| Crystal | Symmetry | System | Theory | Remark | Surface energy referenced to the bulk and molecular H2 [J/m^2] |
|---|---|---|---|---|---|
| hexagonal-diamond Ge | P63/mmc | (0001) surface, 13.2 Å film, hydrogen-capped | DFT (PBEsol) | - | 0.311 |
| hexagonal diamond Si | No. 194 | (10-10) surface plane, d_slab = 6.6 Å, hydrogen termination | DFT (PBE) | - | 0.099 |
| monoclinic Sn2SiGe3 | No. 8 | (010) surface plane, d_slab = 8.4 Å, hydrogen termination | PBE+D3(BJ) | doubtful: it includes the strain energy of another functional's geometry | 0.506 |
| 4H-SiC | No. 186 | (10-10) surface plane, d_slab = 5.3 Å, hydrogen termination | PET-OMat-S (machine-learned potential) | - | -0.170 |